Simulation summary

When iPrOH adsorbed on dried amorphous SiO2, with strained, exposed Si and 1.4 free OH per nm² (intact molecule, surface coverage 0.69 nm^-2) is calculated with r2SCAN+rVV10 (remark: this method missed its lab check; one small patch, and a learned potential made the glass; the surface is metastable, as it has a lower form; at best metastable, as a reacted form is lower in r2SCAN+rVV10), the adsorption energy E_ads (negative = exothermic) is -1.50 eV.

When CH3CH2I on CH3/Ru(0001) at a precoverage of 5.9 CH3/nm² (cell cross-section 1.02 nm^2) is calculated with rev-vdW-DF2 (remark: this method missed its lab check on clean surfaces), the E_ads (negative if bound) is -0.83 eV and the adsorption energy difference from the bare surface (positive if weaker) is 0.60 eV.

We ran ωB97M-V//r2SCAN+rVV10 on CO2 adsorbed on the clean, buckled-dimer Si(100)-p(2×2) surface (intact molecule, surface coverage 0.85 nm^-2) (remark: the same calculation in r2SCAN+rVV10 missed its lab check) and found that its adsorption energy E_ads (negative = exothermic) is -1.28 eV.

When SiMe4 adsorbed on fluorinated monoclinic HfO2(001), with 7.6 bridging F per nm² (coverage 0.95 per nm², intact) is calculated with ωB97M-V//r2SCAN+rVV10 (remark: not checked against measurements; one of several forms of this termination; the surface is metastable, as it has a lower form), the adsorption energy E_ads (negative = exothermic) is -0.66 eV.

When CdMe2 adsorbed on hydroxylated α-Al2O3(0001), with 15.3 bridging OH per nm² (intact molecule, surface coverage 0.73 nm^-2) is calculated with ωB97M-V//r2SCAN+rVV10 (remark: not checked against measurements), the adsorption energy E_ads (negative = exothermic) is -0.79 eV.

We ran rev-vdW-DF2 on MoOI2 adsorbed on Mo(321) (remark: this method missed its lab check; a bond is so stretched that an adsorbate may be little more than its pieces; some starts fell apart, so it may be short-lived) and found that its E_ads (negative if bound) is -7.45 eV and its E_f (vs. Mo(s), HI(g), H2O(g), H2(g)) is -6.50 eV.